Computed values

r2SCAN gives CuSr5F12 (Cmm2) a maximum on-site magnetic moment of 0.76 μB, a saturation magnetisation μ_0M_s of 0.00 T and an energetic preference for ferromagnetism over the lowest-lying alternative ordering of -1 meV per magnetic atom.

r2SCAN predicts that V2CeFrO7 (R3m) (remark: the magnetic order is undecided) has a maximum on-site magnetic moment of 0.90 μB, a saturation magnetisation μ_0M_s of 0.05 T, a magnitude of the spin polarisation P at the Fermi energy of 78 % and an energetic preference for ferromagnetism over the lowest-lying alternative ordering of 0.0 meV per magnetic atom.